K2GeAs2 [Ibam], neutral As vacancy, 30-atom cell by DFT (PBE) => net spin magnetisation per cell 1 μB, maximum site-projected spin moment 0.190 μB
ordered ZnSe0.5Te0.5 [P3m1] by DFT (PBE) (remark: doubtful: it includes the strain energy of another functional's geometry) => E_f -0.55 eV atom⁻¹